DFT results

Mg6SSeTe4 in P3m1, No. 156, [0001]–[11-20] shear strain: +2.25% by PBEsol → calculated minimum direct energy gap 1.724 eV
Ge3NiPt2Zr3 in P3m1, No. 156, (11-20) in-plane biaxial strain of +1% by DSH+SOC → calculated minimum direct energy gap 1.453 eV